Q: What does r2SCAN, with PBEsol+U's ε∞ give for Ruddlesden-Popper Sr3Mn2O7?
A: The highest vibration at Γ, with the longitudinal shift is 691 cm⁻¹ and the static birefringence is 1.97.

Q: What does HSE give for Zn4BeS5 (space group I-4m2)?
A: The magnetic moment is 0.00 μB/atom.

Task: estimate the r²SCAN result for Rb7Th2Se9 (space group P2/m).
Answer: volume 37.1 Å³/atom

Task: estimate the r²SCAN result for ordered MgSe0.5S0.5 (space group Pna21).
Answer: magnetic moment 0.00 μB/atom

Q: What does r2SCAN+rVV10 give for a (210)-oriented surface of ZnIn6As4Se4 (space group F-43m) (remark: may be polar)?
A: The surface energy is 0.83 J/m2.

Task: estimate the r2SCAN+U result for Ba6Ni5O15 (space group R32).
Answer: formation energy -1.98 eV/atom

Q: What does perturbation theory (r2SCAN+U) give for CsCuO (space group Cmcm) (temperature: 300, bands: hse06, carriers: holes, doping: 19)?
A: The electronic permittivity, as AMSET was given it is 3.5.

Task: estimate the HSE result for SrPbO3 (space group R-3).
Answer: magnetic moment 0.00 μB/atom